Computed values

Al5Hf2Ge (space group P4/mmm) was studied in r2SCAN, where its magnetic moment per atom equals 0.00 μ_B/atom.

Na3CuO2 (space group Ibam) was studied in r2SCAN, where its crystallographic density Dx equals 3.39 g/cm³, its formation energy ΔEcp relative to the most competing phases equals 7 meV per atom and its E_coh per atom equals 3.37 eV/atom.

Within r2SCAN, the (001) surface of NaCuSe2 (space group P21/c) is found to have an ionisation energy of 3.40 eV.

The (100) face of NaCl-type thorium monophosphide was studied in r2SCAN, where its surface energy γ equals 0.95 J/m².

Sn7FeHg8Ag16Se8S24 (space group Cm) was studied in r2SCAN+rVV10, where its atomic volume equals 24.7 Å³ per atom.

half-Heusler NiMnAs was studied in r2SCAN, where its atomic volume equals 14.7 Å³ per atom.

Within r2SCAN, the (211) face of La3PI3 (space group I4_132) (remark: perhaps lowered by a distortion) is found to have a surface energy γ of 0.49 J/m².

Within r2SCAN, RuGa35N36 (space group Cm) is found to have an atomic volume of 11.4 Å³ per atom.

CuLiTe (space group F-43m) was studied in r2SCAN+rVV10, where its atomic volume equals 18.6 Å³ per atom.

Within HSE06, Mg14HgZnO16 (space group P4/mmm) is found to have a formation energy per atom of -2.49 eV/atom.

Bi8AlNi8Pr7 (space group F-43m) was studied in r2SCAN, where its incompressibility equals 78 GPa.

NbRh3Al2 (space group P4/mmm) was studied in r2SCAN, where its rigidity modulus equals 120 GPa and its Young's modulus (Y) equals 306 GPa.